Calculated properties

At the DFT-r2SCAN level, an O atom (bonded to 1 Ga and 3 Zn; 3.24 Å from the defect) at an O vacancy holding two H (charge +2; as one H on metal and a hydroxyl; the missing O was bonded to 3 In and 1 Zn; nearest metals In at 2.0 Å, In at 2.3 Å, In at 2.4 Å, Zn at 2.4 Å and Zn at 3.0 Å) in a-InGaZnO$_4$ (remark: not checked against measurements; a learned potential made the glass; without the cell's charged background, about 0.2 eV higher per unit of positive charge; with the core hole its sign may differ) shows an initial-state O 1s binding-energy shift (relative to its element's mean in the defect-free film) of 0.51 eV and an initial-state O 1s binding-energy shift (relative to the same atom without the defect) of 0.07 eV.
At the DFT-r2SCAN level, an O atom (bonded to 4 In; 3.24 Å from the defect) at an O vacancy holding two H (charge +2; as one H on metal and a hydroxyl; the missing O was bonded to 4 In; nearest metals In at 2.1 Å, In at 2.2 Å, In at 2.3 Å, In at 2.7 Å and In at 3.6 Å) in amorphous mixed oxide of indium, gallium and zinc in the atomic proportions 4:1:1 (remark: not checked against measurements; a learned potential made the glass; includes a lasting rearrangement of the glass; without the cell's charged background, about 0.2 eV higher per unit of positive charge; with the core hole its sign may differ) shows an initial-state O 1s binding-energy shift (relative to its element's mean in the defect-free film) of 0.19 eV and an initial-state O 1s binding-energy shift (relative to the same atom without the defect) of 0.36 eV.
At the DFT-r2SCAN level, an O atom (bonded to 2 In and 2 Zn; 3.62 Å from the defect) at interstitial H (charge +1; as a hydroxyl; nearest metals Zn at 2.3 Å, In at 2.6 Å, In at 2.7 Å, In at 2.8 Å and In at 2.9 Å) in amorphous mixed oxide of indium, gallium and zinc in the atomic proportions 5:1:3 (remark: not checked against measurements; a learned potential made the glass; without the cell's charged background, about 0.2 eV higher per unit of positive charge; with the core hole its sign may differ) shows an initial-state O 1s binding-energy shift (relative to its element's mean in the defect-free film) of -0.04 eV and an initial-state O 1s binding-energy shift (relative to the same atom without the defect) of -0.04 eV.
At the DFT-r2SCAN level, an O atom (bonded to 2 In and 1 Ga; 3.73 Å from the defect) at interstitial H (charge -1; as a hydroxyl; nearest metals Zn at 2.5 Å, Zn at 2.6 Å, Ga at 2.7 Å, In at 2.8 Å and Ga at 3.0 Å) in amorphous mixed oxide of indium, gallium and zinc in the atomic proportions 2:1:1 (remark: not checked against measurements; a learned potential made the glass; the structure isn't a minimum in HSE06; metals trap two of the electrons, and in HSE06 such forms are almost never as stable as charge +1; includes a lasting rearrangement of the glass; without the cell's charged background, about 0.2 eV higher per unit of positive charge; with the core hole its sign may differ) shows an initial-state O 1s binding-energy shift (relative to its element's mean in the defect-free film) of -0.02 eV and an initial-state O 1s binding-energy shift (relative to the same atom without the defect) of 0.01 eV.
At the DFT-r2SCAN level, an O atom (bonded to 3 In and 1 Ga; 2.57 Å from the defect) at interstitial H (charge -1; as H on metal; nearest metals In at 1.9 Å, In at 1.9 Å, Ga at 2.5 Å, Ga at 2.6 Å and In at 3.2 Å) in amorphous InGaO_x (In/Ga = 2/1) (remark: not checked against measurements; a learned potential made the glass; usually not the lowest form at this charge; includes a lasting rearrangement of the glass; without the cell's charged background, about 0.2 eV higher per unit of positive charge; with the core hole its sign may differ) shows an initial-state O 1s binding-energy shift (relative to its element's mean in the defect-free film) of -0.04 eV and an initial-state O 1s binding-energy shift (relative to the same atom without the defect) of -0.32 eV.
According to DFT-r2SCAN, an O atom (bonded to 2 In, 1 Ga and 1 Zn; 2.85 Å from the defect) at interstitial H (charge -1; as a hydroxyl; nearest metals Zn at 2.4 Å, In at 2.6 Å, In at 2.6 Å, In at 3.0 Å and In at 3.0 Å) in amorphous mixed oxide of indium, gallium and zinc in the atomic proportions 4:2:3 (remark: not checked against measurements; a learned potential made the glass; it may ionize in a larger cell; metals trap two of the electrons, and in HSE06 such forms are almost never as stable as charge +1; includes a lasting rearrangement of the glass; without the cell's charged background, about 0.2 eV higher per unit of positive charge; with the core hole its sign may differ) has an initial-state O 1s binding-energy shift (relative to its element's mean in the defect-free film) of -0.34 eV and an initial-state O 1s binding-energy shift (relative to the same atom without the defect) of -0.26 eV.
According to DFT-r2SCAN, an O atom (bonded to 2 Ga and 1 Zn; to 2 Ga and 2 Zn without the defect; 2.38 Å from the defect) at interstitial H (charge +1; as a hydroxyl; nearest metals Ga at 2.5 Å, Ga at 2.5 Å, Zn at 2.5 Å, Zn at 2.5 Å and Ga at 2.6 Å) in amorphous GaZnO_x (Ga/Zn = 5/1) (remark: not checked against measurements; a learned potential made the glass; includes a lasting rearrangement of the glass; without the cell's charged background, about 0.2 eV higher per unit of positive charge; with the core hole its sign may differ) has an initial-state O 1s binding-energy shift (relative to its element's mean in the defect-free film) of 0.26 eV and an initial-state O 1s binding-energy shift (relative to the same atom without the defect) of -0.04 eV.
At the DFT-r2SCAN level, an O atom (bonded to 3 In and 1 Ga; 3.12 Å from the defect) at interstitial H (charge -1; as a hydroxyl; nearest metals In at 2.5 Å, In at 2.6 Å, In at 2.7 Å, Zn at 2.8 Å and In at 2.8 Å) in amorphous mixed oxide of indium, gallium and zinc in the atomic proportions 3:1:1 (remark: not checked against measurements; a learned potential made the glass; metals trap two of the electrons, and in HSE06 such forms are almost never as stable as charge +1; includes a lasting rearrangement of the glass; without the cell's charged background, about 0.2 eV higher per unit of positive charge; with the core hole its sign may differ) shows an initial-state O 1s binding-energy shift (relative to its element's mean in the defect-free film) of -0.02 eV and an initial-state O 1s binding-energy shift (relative to the same atom without the defect) of 0.12 eV.
According to DFT-r2SCAN, an O atom (bonded to 2 In, 1 Ga and 1 Zn; to 2 In and 1 Ga without the defect; 1.72 Å from the defect) at interstitial H (charge -1; as a hydroxyl; nearest metals Ga at 2.3 Å, In at 2.4 Å, In at 2.6 Å, Zn at 2.7 Å and In at 2.9 Å) in amorphous mixed oxide of indium, gallium and zinc in the atomic proportions 2:1:2 (remark: not checked against measurements; a learned potential made the glass; metals trap two of the electrons, and in HSE06 such forms are almost never as stable as charge +1; without the cell's charged background, about 0.2 eV higher per unit of positive charge; with the core hole its sign may differ) has an initial-state O 1s binding-energy shift (relative to its element's mean in the defect-free film) of -0.20 eV and an initial-state O 1s binding-energy shift (relative to the same atom without the defect) of -0.70 eV.
According to DFT-r2SCAN, an O atom (bonded to 1 In and 2 Ga; 3.93 Å from the defect) at interstitial H (charge -1; as a hydroxyl; nearest metals Zn at 2.5 Å, Zn at 2.5 Å, Zn at 2.5 Å, Ga at 3.2 Å and Ga at 3.2 Å) in amorphous mixed oxide of indium, gallium and zinc in the atomic proportions 1:2:1 (remark: not checked against measurements; a learned potential made the glass; metals trap two of the electrons, and in HSE06 such forms are almost never as stable as charge +1; includes a lasting rearrangement of the glass; without the cell's charged background, about 0.2 eV higher per unit of positive charge; with the core hole its sign may differ) has an initial-state O 1s binding-energy shift (relative to its element's mean in the defect-free film) of 0.23 eV and an initial-state O 1s binding-energy shift (relative to the same atom without the defect) of 0.15 eV.
At the DFT-r2SCAN level, an O atom (bonded to 3 In and 1 Ga; 2.91 Å from the defect) at an O vacancy holding two H (charge 0; as two H on metals; the missing O was bonded to 1 In and 2 Ga; nearest metals Ga at 1.8 Å, In at 2.1 Å, Ga at 2.9 Å, Ga at 3.0 Å and Ga at 3.3 Å) in amorphous InGaO_x (In/Ga = 1/1) (remark: not checked against measurements; a learned potential made the glass; includes a lasting rearrangement of the glass; with the core hole its sign may differ) shows an initial-state O 1s binding-energy shift (relative to its element's mean in the defect-free film) of 0.41 eV and an initial-state O 1s binding-energy shift (relative to the same atom without the defect) of 0.02 eV.
At the DFT-r2SCAN level, an O atom (bonded to 3 Zn; 2.98 Å from the defect) at an O vacancy (charge +2; the missing O was bonded to 4 Zn; nearest metals Zn at 2.1 Å, Zn at 2.3 Å, Zn at 2.3 Å, Zn at 2.4 Å and Zn at 2.9 Å) in amorphous Ga-Zn oxide (Ga:Zn = 1:5) (remark: not checked against measurements; a learned potential made the glass; without the cell's charged background, about 0.2 eV higher per unit of positive charge; with the core hole its sign may differ) shows an initial-state O 1s binding-energy shift (relative to its element's mean in the defect-free film) of -0.13 eV and an initial-state O 1s binding-energy shift (relative to the same atom without the defect) of 0.08 eV.
According to DFT-r2SCAN, an O atom (bonded to 3 Ga; 2.69 Å from the defect) at an O vacancy (charge 0; the missing O was bonded to 3 Ga; nearest metals Ga at 1.6 Å, Ga at 1.6 Å, Ga at 1.9 Å, Ga at 3.4 Å and Ga at 3.5 Å) in a-Ga$_2$O$_3$ (remark: not checked against measurements; a learned potential made the glass; with the core hole its sign may differ) has an initial-state O 1s binding-energy shift (relative to its element's mean in the defect-free film) of 0.62 eV and an initial-state O 1s binding-energy shift (relative to the same atom without the defect) of 0.18 eV.
At the DFT-r2SCAN level, an O atom (bonded to 1 In, 1 Ga and 1 Zn; 3.79 Å from the defect) at interstitial H (charge -1; as H on metal; nearest metals Ga at 1.6 Å, Ga at 2.0 Å, Zn at 2.6 Å, Zn at 3.1 Å and In at 3.3 Å) in amorphous mixed oxide of indium, gallium and zinc in the atomic proportions 2:1:3 (remark: not checked against measurements; a learned potential made the glass; usually not the lowest form at this charge; without the cell's charged background, about 0.2 eV higher per unit of positive charge; with the core hole its sign may differ) shows an initial-state O 1s binding-energy shift (relative to its element's mean in the defect-free film) of -0.83 eV and an initial-state O 1s binding-energy shift (relative to the same atom without the defect) of -0.15 eV.
According to DFT-r2SCAN, an O atom (bonded to 3 In; 2.76 Å from the defect) at interstitial H (charge -1; as H on metal; nearest metals In at 1.9 Å, In at 2.0 Å, In at 2.9 Å, In at 3.1 Å and In at 3.1 Å) in a-In$_2$O$_3$ (remark: not checked against measurements; a learned potential made the glass; usually not the lowest form at this charge; without the cell's charged background, about 0.2 eV higher per unit of positive charge; with the core hole its sign may differ) has an initial-state O 1s binding-energy shift (relative to its element's mean in the defect-free film) of 0.04 eV and an initial-state O 1s binding-energy shift (relative to the same atom without the defect) of -0.04 eV.